Computed values

| compound | system | functional | remark | result |
|---|---|---|---|---|
| (110) MgO/BeO superlattice in the rock-salt structure | period of 3 + 1 cation planes, relaxed to zero stress, Pm | r²SCAN+rVV10 | not checked against measurements | mean bond distance around Mg 2.084 angstrom; shortest bond distance involving magnesium 2.026 angstrom; effective co-ordination number of magnesium 5.9; maximum atomic displacement of Mg relative to its ideal position 0.16 angstrom; mean bond distance around Be 1.583 angstrom; shortest bond distance involving beryllium 1.575 angstrom |
| rock-salt MgO supercell with 4 of its 16 Mg atoms replaced by Sr | space group P1, single quasi-random configuration, relaxed stress-free cell | r²SCAN+rVV10 | not checked against measurements | mean bond distance around Mg 2.156 angstrom; shortest bond distance involving magnesium 1.991 angstrom; effective co-ordination number of magnesium 5.4; maximum atomic displacement of Mg relative to its ideal position 0.27 angstrom; mean bond distance around Sr 2.391 angstrom; shortest bond distance involving strontium 2.240 angstrom |
| rock-salt MgO | stress-free, space group Fm-3m | r²SCAN+rVV10 | not checked against measurements | mean bond distance around Mg 2.093 angstrom; effective co-ordination number of magnesium 6 |
| rock-salt MgO supercell with 1 of its 16 Mg atoms replaced by Be | R3m film in (111) orientation, strained 0% along both in-plane directions | r²SCAN+rVV10 | not checked against measurements | mean bond distance around Mg 2.087 angstrom; shortest bond distance involving magnesium 2.029 angstrom; effective co-ordination number of magnesium 5.9; maximum atomic displacement of Mg relative to its ideal position 0.09 angstrom; mean bond distance around Be 1.671 angstrom; shortest bond distance involving beryllium 1.671 angstrom |
| (101̄0) 180° domain wall in wurtzite MgTe | zigzag IDB*, -3% biaxial strain in the c-plane | r²SCAN+rVV10 | - | l_av(Mg), domain interior 2.759 angstrom; mean Mg bond length at the domain wall 2.753 angstrom; mean Mg bond length at the transition state for domain-wall motion 2.732 angstrom |
| perovskite SrHfO3 with 1 Mg for Hf and 2 La for Sr in 8 formula units | lowest arrangement found, stress-free, space group P1 | r²SCAN+rVV10 | not checked against measurements | mean bond distance around Mg 2.091 angstrom; shortest bond distance involving magnesium 2.070 angstrom; effective co-ordination number of magnesium 6; maximum atomic displacement of Mg relative to its ideal position 0.02 angstrom; maximum atomic displacement of O relative to its ideal position 0.54 angstrom |
| anatase TiO₂ supercell of 16 formula units with 1 Mg substituting for Ti and 2 F for O | most stable configuration found, fully relaxed cell, C2 symmetry | r²SCAN+rVV10 | not checked against measurements | mean bond distance around Mg 1.976 angstrom; shortest bond distance involving magnesium 1.934 angstrom; effective co-ordination number of magnesium 5.8; maximum atomic displacement of Mg relative to its ideal position 0.01 angstrom; mean bond distance around Ti 1.941 angstrom; shortest bond distance involving titanium 1.780 angstrom |
| rock-salt MgO supercell with 1 of its 16 Mg atoms replaced by Be | (001) film coherently strained to TiN, space group Cm | r²SCAN+rVV10 | not checked against measurements | mean bond distance around Mg 2.096 angstrom; shortest bond distance involving magnesium 2.023 angstrom; effective co-ordination number of magnesium 5.9; maximum atomic displacement of Mg relative to its ideal position 0.10 angstrom; mean bond distance around Be 1.663 angstrom; shortest bond distance involving beryllium 1.662 angstrom |
| (213̄0) 180° domain wall in wurtzite MgS | an IDB* broken by a kink at every 2.5 cells, which steps forward by shifting these kinks along, with both directions across the polar axis strained by -3% | r²SCAN+rVV10 | - | l_av(Mg), domain interior 2.419 angstrom; mean Mg bond length at the domain wall 2.412 angstrom; mean Mg bond length at the transition state for domain-wall motion 2.407 angstrom |
| (112̄0) 180° domain wall in wurtzite MgSe | {11-20} inversion domain boundary, biaxially strained by +3% in the plane normal to [0001] | r²SCAN+rVV10 | - | l_av(Mg), domain interior 2.597 angstrom; mean Mg bond length at the domain wall 2.600 angstrom; mean Mg bond length at the transition state for domain-wall motion 2.620 angstrom |